Simulation summary

## Zr<sub>2</sub>CuAs<sub>3</sub> (space group P-4m2)
PET-OMat-S (machine-learned potential) results
V/N: 18.7 Å^3/atom

## Mn<sub>5</sub>Pt (space group Cmmm)
PBEsol results
remark: doubtful; without LO-TO splitting
highest optical phonon frequency at Γ: 275 cm^-1

## Ti<sub>3</sub>Nb<sub>3</sub>W<sub>2</sub>Al<sub>4</sub> (space group I4/mmm)
r²SCAN results
near-Fermi-level density of states (DOS, window half-width ≈ 0.4 eV): 0.676 states/eV per atom
highest Γ-point phonon frequency of the simulation cell: 342.4 cm^-1
energy relative to the composition-weighted average of Ti<sub>3</sub>WAl<sub>2</sub> and Nb<sub>3</sub>WAl<sub>2</sub> in their P4/mmm forms: -8.499 meV/atom

## BaCaPdGa (space group R3m)
r²SCAN+SOC results
E<sub>f</sub>: -0.55 eV atom⁻¹